formula & space group & functional & result \\
\hline
NH4(HF)4F & I41/a & r²SCAN+rVV10 & electrons per atom (filled shells, N 2p) 4.2; band centre from the valence band top (filled shells, N 2p) -4.09 eV; electrons per atom (filled shells, H 1s) 0.3; band centre from the valence band top (filled shells, H 1s) -4.36 eV; electrons per atom (filled shells, F 2p) 5.6; band centre from the valence band top (filled shells, F 2p) -1.10 eV \\
tetragonal Sr$_2$AuGe & P4/mmm & r2SCAN meta-GGA & electrons per atom (filled shells, Au 5d) 9.9; band centre from the Fermi level (filled shells, Au 5d) -4.27 eV; electrons per atom (filled shells, Ge 4s) 1.8; band centre from the Fermi level (filled shells, Ge 4s) -7.67 eV; electrons per atom (filled shells, Ge 4p) 3.8; band centre from the Fermi level (filled shells, Ge 4p) -1.20 eV \\
tetragonal TiVMoO$_6$ & P4$_2$nm & r²SCAN+U & electrons per atom (filled shells, Ti 3d) 1.8; band centre from the valence band top (filled shells, Ti 3d) -5.00 eV; electrons per atom (filled shells, V 3d) 3.0; band centre from the valence band top (filled shells, V 3d) -2.48 eV; electrons per atom (filled shells, Mo 4d) 3.5; band centre from the valence band top (filled shells, Mo 4d) -5.07 eV \\
monoclinic La$_2$Mg$_3$Ni$_2$Zn & Cm & r2SCAN meta-GGA & electrons per atom (filled shells, Zn 3d) 10; band centre from the Fermi level (filled shells, Zn 3d) -7.06 eV \\